F-covered amorphous Al₂O₃ (7.2 F atoms/nm²), ligand transfer F* + Al(C2H5)3 → C2H5* + AlF(C2H5)2, which hands C2H5 to a top Al atom (originally bonded to 2 O and 2 F), 1.11 nm² surface cell
functional: rev-vdW-DF2//r²SCAN+rVV10
remark: not checked against measurements; one patch of a glass that a learned potential made; the surface is metastable, as it has a lower form
energy of the most stable bound configuration located relative to reactants at infinite separation: -1.98 eV
reaction energy from the strongest-bound state located to the separated products: 1.65 eV

F-covered amorphous HfO₂ (6.7 F atoms/nm²), ligand transfer F* + Al(C2H5)3 → C2H5* + AlF(C2H5)2, which hands C2H5 to a top Hf atom (originally bonded to 5 F and 1 O), 1.19 nm² surface cell
functional: HSE06-D3(BJ)//r²SCAN+rVV10
remark: not checked against measurements; one patch of a glass that a learned potential made; the surface is metastable, as it has a lower form
energy of the most stable bound configuration located relative to reactants at infinite separation: -2.14 eV
reaction energy from the strongest-bound state located to the separated products: 2.25 eV

InF3(01-12), ligand transfer F* + SiBr4 → Br* + SiFBr3, which hands Br to a top In atom (originally bonded to 6 F), 1.17 nm² cell
functional: HSE06-D3(BJ)//r²SCAN+rVV10
remark: not checked against measurements
energy of the most stable bound configuration located relative to reactants at infinite separation: -1.62 eV
reaction energy from the strongest-bound state located to the separated products: 0.56 eV

amorphous AlF₃, ligand transfer F* + AlH(CH3)2 → H* + AlF(CH3)2, which hands H to a top Al atom (originally bonded to 5 F), 1.39 nm² surface cell
functional: HSE06-D3(BJ)//r²SCAN+rVV10
remark: not checked against measurements; one site of one small amorphous model
energy of the most stable bound configuration located relative to reactants at infinite separation: -2.22 eV
reaction energy from the strongest-bound state located to the separated products: 2.06 eV